Mg3Ga (R-3m), (0001) surface, 9.9 Å film / MS-B86bl (remark: doubtful: the k-mesh, or the interpolation on it, may be too coarse) / work function φ 3.63 eV
NbRhPt3(001) surface (Cmcm), 7.7-Å-thick slab / r²SCAN+SOC / work function φ 4.97 eV